First-principles data

Formula & Space group & Case & Functional & Result \\
\hline
N$_3$NbTa$_5$ & Cm, no. 8 & $\mathrm{P_{N}}$ center (site 2 of 2), 1 in 9 & r²SCAN & ΔE$_{sub}$ 3.7 eV \\
C$_2$TaZr & R$\bar{3}$m, no. 166 & - & GGA-PBE & a 3.236 angstrom; c-axis length 15.95 angstrom \\